First-principles data

| Crystal | Symmetry | Case | lab value | Functional | Remark | Hole mass (harmonic mean over directions) [m_e] |
|---|---|---|---|---|---|---|
| monoclinic BeZnTe<sub>2</sub> | No. 6 | - | - | DFT-PBEsol | - | 0.339 |
| rocksaline MgWN<sub>2</sub> | - | biaxially strained by -1% in the (0001) plane | - | DFT (LDA) | - | 0.379 |
| triclinic C<sub>16</sub>H<sub>12</sub>N<sub>8</sub>Se<sub>2</sub> | No. 2 | - | - | mBJ | doubtful | 5.865 |
| Ba2TlSbO6 | R-3 | - | - | DFT-r2SCAN | - | 1.881 |
| brookite TiO2 | Pbca | +1.8% shear strain between [001] and [100] | unstrained TiO2 (anatase, I41/amd): hole mass 0.8 m_e | optPBE-vdW | - | 1.528 |
| monoclinic Ba<sub>2</sub>Si<sub>3</sub>O<sub>8</sub> (dibarium trisilicate) | No. 4 | biaxially strained by -0.75% in the (001) plane | - | TASK | doubtful | 6.432 |
| C6H4Br2O2Se | Pc | at 1.5 GPa | - | HSE06+D3(BJ) | doubtful | 4.165 |
| orthorhombic HfSn<sub>2</sub>SiO<sub>8</sub> | No. 59 | - | - | DFT-PBEsol | - | 1.672 |